Formula, Symmetry, System, Method, Result
Cr₂MgO₅, Cmcm, on the lattice of MgV2O5, PBEsol+U, average DOS within approximately ±0.4 eV of the Fermi level 0.289 states/eV per atom; spin polarization near EF 100 %; max. atomic spin moment ms 1.777 μB
PdNi₅Ti₂, C222, -, LDA, average DOS within approximately ±0.4 eV of the Fermi level 0.896 states/eV per atom; enthalpy of mixing ΔH_mix from the I4/mmm end members TiPd₃ and TiNi₃ 27.13 meV/atom
PtTiGe, P-6m2, -, r²SCAN+rVV10, average DOS within approximately ±0.4 eV of the Fermi level 0.477 states/eV per atom
BaSr2MgAg2, I4mm, -, AM05, average DOS within approximately ±0.4 eV of the Fermi level 0.811 states/eV per atom